Computed values

- Si(110), with one H on each top Si atom, after adsorbing 3.2 HCl per nm², 1.25 nm² cell: r2SCAN+rVV10 (remark: a rebuilt layer, which a real surface needn't reach; from a provisional projection) mean H-Si ICOHP for added H bonded to 1 Si -6.19 eV, mean H-Si bond order (ICOBI) for added H bonded to 1 Si 0.93